hexagonal Ba5InAl5 (P-6m2), H_{i}^0, 33 atoms per supercell, pure elements as reference; mBEEF (remark: doubtful: it includes the strain energy of another functional's geometry); formation energy: -0.5 eV
orthorhombic V3Co13 (Amm2), Co_{V}^0 (next to 10 Co and 2 V), 32-atom host supercell, V-rich regime; r2SCAN (remark: doubtful); formation energy: -0.3 eV
cubic ZrV4W (F-43m), v_{W}^0, 24 atoms per supercell, pure elements as reference; HSE06 (remark: doubtful: it includes the strain energy of another functional's geometry); formation energy: 4.8 eV
HBiSe2O6, neutral Se vacancy (site 1 of 2) in a sheet, 30-atom cell, from the pure elements; HSE06; formation energy: 3.4 eV
V4CrMn (P4/mmm), neutral Mn-on-V antisite (next to 1 Cr, 4 Mn and 9 V), 24-atom cell, from the pure elements; HSE06 (remark: doubtful: it includes the strain energy of another functional's geometry); formation energy: 2.2 eV
MgHfPt2Bi2 (Fdd2), neutral Pt-on-Mg antisite, 24-atom cell, from the pure elements; PET-OMat-S (machine-learned potential); formation energy: 1.9 eV
monoclinic YHf5N6 (C2/m), V_{Hf}^0 (site 1 of 3), 36 atoms per supercell, pure elements as reference; r2SCAN+SOC (remark: doubtful: it includes the strain energy of another functional's geometry); formation energy: 1.6 eV
monoclinic RuAgO4 (C2/c), V_{O}^0 (site 2 of 2), 24 atoms per supercell, pure elements as reference; TM (remark: doubtful: it includes the strain energy of another functional's geometry); formation energy: 2.1 eV
orthorhombic UBC (Cmcm), B_{i}^0, 24 atoms per supercell, pure elements as reference; BEEF-vdW (remark: doubtful: it includes the strain energy of another functional's geometry); formation energy: 1.5 eV
orthorhombic InGa5P2As4 (Pmm2), Ga_{P}^0 (site 2 of 2), 24 atoms per supercell, pure elements as reference; r2SCAN+D3(BJ) (remark: doubtful: it includes the strain energy of another functional's geometry); formation energy: 2.5 eV
Zr2IrPt3Si4 (P-4m2), neutral Ir-on-Zr antisite, 40-atom cell, from the pure elements; PBEsol; formation energy: 4.2 eV
orthorhombic ZnO (Pbca), Zn_{i}^0, 32-atom host supercell, Zn-rich regime; r2SCAN+D3(BJ) (remark: doubtful: it includes the strain energy of another functional's geometry); formation energy: 2.9 eV
rhombohedral ordered Sn0.6Ge0.1Si0.3 (R3m), V_{Sn}^0 (site 1 of 6), 30 atoms per supercell, pure elements as reference; PBEsol (remark: doubtful: it relaxed to a cell whose proportions differ from the given one's by over 8%); formation energy: 2.5 eV
InGa6P2As5 (Cm), neutral Ga-on-P antisite (next to 2 Ga and 2 In), 28-atom cell, from the pure elements; HSE06 (remark: doubtful: it includes the strain energy of another functional's geometry); formation energy: 2.7 eV
Y2Au4ZnGa3 (P-4m2), neutral Au vacancy (site 3 of 3), 30-atom cell, from the pure elements; r2SCAN; formation energy: 1.5 eV
LaAg3Zn2 (P6/mmm), neutral La interstitial, 36-atom cell, from the pure elements; r2SCAN (remark: doubtful: a label or description may not fit the structure that was computed); formation energy: 1.8 eV